First-principles data

According to PBEsol, a neutral O vacancy (next to 1 Hf and 2 Sn) in HfSnO4 [Cmmm] (24-atom cell, from the pure elements) has an energy of formation of 4.49 eV.

At the SevenNet-0 (machine-learned potential) level, neutral antisite Sn on the Ge sublattice (Sn_Ge) (next to 1 Ge and 3 Sn) in ordered Sn₀.₅Ge₀.₂₅Si₀.₂₅ [P3m1, trigonal] (32-atom cell, from the pure elements) shows an energy of formation of 0.19 eV.

At the PBEsol level, a neutral H vacancy (V_H) in fluorite-type niobium dihydride (48-atom cell, Nb-rich) (remark: doubtful: it includes the strain energy of another functional's geometry) shows an energy of formation of 0.03 eV.

According to PET-MAD-S 1.6 (machine-learned potential), a neutral C vacancy in Si3CGe2 [I-4m2] (30-atom cell, from the pure elements) has an energy of formation of 0.79 eV.